Computed values

formula & symmetry & system & functional & remark & result \\
\hline
tetragonal BaPbCl$_4$ (101) & No. 123 & 12.2 Å film & HSE06 & - & average distance from each atom to its closest neighbor 3.052 Å; extent of the slab's atomic coordinates along the surface normal 10.40 Å; minimum atomic pair distance r$_{min}$ 2.954 Å \\
ZrPtSi & P63mc & (10-10) surface, 14.6 Å film & r²SCAN & - & workfunction 4.91 eV \\
BaOsCoO6 & P312 & - & MACE-MPA-0 (machine-learned potential) & without LO-TO splitting & maximum zone-center phonon frequency (no LO-TO splitting) 678 cm⁻¹ \\
rhombohedral Ru$_2$Ni$_2$Cu$_3$ (11-20) & No. 160 & 3.9 Å film & r²SCAN & - & density of states N(E) averaged over approximately E$_F$ ± 0.2 eV 0.725 states/eV per atom; DOS spin polarization near E$_F$ -18.58 % \\
orthorhombic La$_2$Cu$_3$AuAs$_4$ & No. 21 & Sb$_{\mathrm{As}}$ defect (site 3 of 3), 1 in 12 & GGA-PBEsol & - & a-axis lattice constant 6.225 Å; b-axis length 6.253 Å; length of lattice vector c 9.727 Å; average bond length at the dopant site (5 nearest neighbors) 2.694 Å; ΔV$_{atom}$/V$_{atom}$ 1.508 % \\
Nb2TiVO8 & Imm2 & - & r²SCAN & - & magnetization M 0.25 μB per atom \\
USb & Fm-3m & (001) surface, 9.1 Å film & GGA-PBEsol & - & surface energy σ 0.88 J m-2 \\
tetragonal Sc$_5$RhPd$_4$ (101) & No. 123 & 12.8 Å film & GGA-PBEsol & doubtful: the k-mesh, or the interpolation on it, may be too coarse & density of states N(E) averaged over approximately E$_F$ ± 0.2 eV 0.608 states/eV per atom \\
tetragonal Zr$_2$TiGe$_2$ & No. 127 & - & PET-MAD-S 1.6 (machine-learned potential) & - & incompressibility 110 GPa \\
Hf2FeIr2CuGa2 & P-4m2 & neutral Ga-on-Cu antisite, 32-atom cell & r²SCAN & - & avg. 1NN radial relaxation around the defect (+ outward, − inward) 0.047 Å; max. displacement of host atoms 0.058 Å \\
Ta4Mo & - & (100) film, about 11 Å thick ({210} on the underlying cubic axes) & WC & - & workfunction 3.60 eV \\
rhombohedral Y$_3$Sc$_2$ & No. 166 & neutral V$_{\mathrm{Sc}}$ defect, 35-atom cell & r²SCAN & - & avg. 1NN radial relaxation around the defect (+ outward, − inward) 0.053 Å; max. displacement of host atoms 0.126 Å \\